First-principles data

Formula; Space group; Method; Result
KNa4Ag3F12; Im-3, cubic; DFT-r2SCAN; "saturation magnetic polarisation Js 0.083 T; Fermi-level spin polarization 100 %"
LaPdO3; R-3c; DFT-r2SCAN; "saturation magnetic polarisation Js 0.048 T; Fermi-level spin polarization -16 %"
Ni2Rh6Zn; C2/c, monoclinic; DFT-r2SCAN; "saturation magnetic polarisation Js 0.45 T; Fermi-level spin polarization -5 %"
Na3Sc3PuS8; R-3m, rhombohedral; DFT-r2SCAN; saturation magnetic polarisation Js 0.14 T